Simulation summary

| formula | symmetry | system | method | remark | result |
|---|---|---|---|---|---|
| In7GeN6As2 | P1 | middle impurity pair | r2SCAN meta-GGA | doubtful | DOS within ~0.4 eV of E_F 0.136 states/eV per atom; energy change ΔE on forming the pair from isolated defects 0.134 eV |
| In5Rh | I4/mcm | - | r2SCAN meta-GGA | - | DOS within ~0.4 eV of E_F 0.394 states/eV per atom |
| GaTi4SiC2 | P-6m2 | - | DFT-LDA | - | DOS within ~0.4 eV of E_F 0.385 states/eV per atom |
| Ir3V | Pm-3m | - | vdW-DF2 | - | DOS within ~0.4 eV of E_F 0.695 states/eV per atom |
| BiCoO3 (bismuth cobaltite) | Pnma | neutral bismuth on the cobalt site (BiCo), supercell size: 40 atoms | vdW-DF-cx | - | DOS within ~0.4 eV of E_F 0.416 states/eV per atom; spin polarization ratio near the Fermi energy 1.42 %; total magnetization of the cell 0.409 μB; largest local spin magnetic moment μ_spin 0.081 μB |
| Mo5Hf5Ge6 | P321 | - | r2SCAN meta-GGA | - | DOS within ~0.4 eV of E_F 0.617 states/eV per atom |
| CdZn2CuTi3Si2 | Amm2 | - | DFT (PBEsol) | - | DOS within ~0.4 eV of E_F 0.772 states/eV per atom |
| Ag4Pd2Ca | I4/mmm | neutral palladium monovacancy (VPd), supercell size: 28 atoms | optB86b-vdW | - | DOS within ~0.4 eV of E_F 0.342 states/eV per atom |
| Al4Pd2RhLa | R-3m | neutral aluminum on the rhodium site (AlRh), supercell size: 32 atoms | WC | - | DOS within ~0.4 eV of E_F 0.472 states/eV per atom |
| Zn7Pt | Fm-3m | nickel incorporated on the platinum sublattice (NiPt), 1 in every 4 substituted | r2SCAN meta-GGA | - | DOS within ~0.4 eV of E_F 0.233 states/eV per atom |
| ordered Hf0.5Zr0.5TaSe4 | - | neutral selenium monovacancy (VSe) (next to 2 Hf and 1 Ta) in a sheet, supercell size: 36 atoms | r2SCAN+SOC | - | DOS within ~0.4 eV of E_F 0.320 states/eV per atom |
| τ4-Al3FeSi2 | Pbcn | osmium incorporated on the iron sublattice (OsFe), 1 in every 4 substituted | HSE06 hybrid DFT | - | DOS within ~0.4 eV of E_F 0.207 states/eV per atom |